Computed values

RPBE at r²SCAN's lattice predicts that interstitial fluorine complexed with interstitial fluorine in Si (0 charge state, C_2h symmetry) (remark: further local modes may be missing) has a bond length F-Si (the 2nd shortest at the defect, 64-site cell, one k-point) of 1.789 Å and a bond length F-Si (the shortest at the defect, 64-site cell, one k-point) of 1.789 Å.